First-principles data

CF4 [C2/c], at 8 GPa
functional: vdW-DF2
remark: without LO-TO splitting
highest Γ-point phonon frequency: 1206 cm^-1

C4H6Cl10Ge4 [No. 2]
functional: rVV10
remark: without LO-TO splitting
highest Γ-point phonon frequency: 3017 cm^-1